DFT results

Ca2BiI (R-3m) by DFT-HSE06 => calculated smallest direct gap 1.69 eV
cubic IrGa (P2_13, No. 198) by DFT-HSE06 => calculated smallest direct gap 0.37 eV
rhombohedral Na3VSe4 (R3c, No. 161) by DFT-HSE06 => calculated smallest direct gap 1.47 eV
InSeBr (R3m) by HSE06+D3 => calculated smallest direct gap 2.62 eV, calculated band gap in the presence of spin-orbit coupling 2.15 eV, density 5.58 g cm⁻³, formation energy ΔEcp relative to the most competing phases 24 meV/atom; vs lab value: InSeBr (CdCl2 type, R-3m): density = 5.11 g/cm³ (experimental density, not X-ray)